{"compound": "SiC", "space_group": "P6_3mc, no. 186", "system": "He interstitial at the C core of the vacancy-type Frank partial, 4H polytype, b = 1/4[0001], line direction ⟨11-20⟩, fault plane (0001), lowest-energy core found, one defect every 12.3 Å along the line", "method": "r2SCAN", "remark": "not checked against measurements", "transition level above the bulk valence band (+2/0, at the core) [eV]": 0.66}
{"compound": "C", "space_group": "Fd-3m", "system": "interstitial C at the 30° Shockley partial, Burgers vector 1/6⟨112⟩, line along ⟨110⟩, glide plane (111), core structure: glide set, with its core atoms paired along the line, one defect per 10.1 Å of line", "method": "HSE06 on r2SCAN geometries", "remark": "not checked against measurements", "transition level above the bulk valence band (0/-1, in the bulk) [eV]": 4.22}
{"compound": "GaAs", "space_group": "F-43m", "system": "Te on As's site at the Ga core of the perfect 60° dislocation, Burgers vector 1/2⟨110⟩, line along ⟨110⟩, glide plane (111), core structure: glide set, with a 5/7 ring and a single period, one defect per 16.0 Å of line", "method": "HSE06 on r2SCAN geometries", "remark": "not checked against measurements; includes the potential of a charged line, which depends on the cell", "transition level above the bulk valence band (+1/-1, at the core) [eV]": 0.96}
{"compound": "GaP", "space_group": "F-43m, no. 216", "system": "copper interstitial at the Ga-core 30-degree Shockley partial, Burgers vector 1/6⟨112⟩, line along ⟨110⟩, glide plane (111), core structure: glide set, with its core atoms paired along the line, one defect per 15.4 Å of line", "method": "r2SCAN", "remark": "not checked against measurements", "transition level above the bulk valence band (+1/0, in the bulk) [eV]": 1.69, "transition level above the bulk valence band (0/-1, in the bulk) [eV]": 1.70}
{"compound": "AlSb", "space_group": "F-43m, no. 216", "system": "silicon on the aluminum sublattice at the Sb-core 30° Shockley partial dislocation, Burgers vector 1/6⟨112⟩, line along ⟨110⟩, glide plane (111), core structure: glide set, with its core atoms paired along the line, one defect per 17.5 Å of line", "method": "HSE06 on r2SCAN geometries", "remark": "not checked against measurements; includes the potential of a charged line, which depends on the cell", "transition level above the bulk valence band (+1/-1, at the core) [eV]": 0.76}
{"compound": "Si", "space_group": "Fd-3m", "system": "Ir on Si's site at the 90° Shockley partial, Burgers vector 1/6⟨112⟩, line along ⟨110⟩, glide plane (111), core structure: glide set, with the single-period reconstruction, one defect per 15.4 Å of line", "method": "r2SCAN", "remark": "not checked against measurements", "transition level above the bulk valence band (0/-1, at the core) [eV]": 0.21, "transition level above the bulk valence band (+1/0, in the bulk) [eV]": 0.45, "transition level above the bulk valence band (0/-1, in the bulk) [eV]": 0.76}